Simulation summary

crystal & symmetry & functional & modulus of rigidity (G) [GPa] & Young modulus [GPa] \\
\hline
Sr10MnRu4O20 & I4/m & r²SCAN & 68 & 175 \\
cubic Ni2TiGe & Fm-3m, No. 225 & r²SCAN & 32 & 90 \\